{"formula": "Ti-Mn-Be compound Ti2MnBe", "sg": "Fm-3m, cubic", "xc": "r²SCAN", "total magnetic moment per atom [μB/atom]": 0.0}
{"formula": "In2AsP3O12", "sg": "P63", "xc": "r²SCAN", "total magnetic moment per atom [μB/atom]": 0.0}